* Cu2O [Pn-3m], +0.5% isotropic strain within the (001) plane: PBE+D3 average electron effective mass 0.95 m_0 [experimental value: unstrained Cu2O (cuprite, Pn-3m): electron mass = 0.99 m_e (polaron mass, uncorrected)]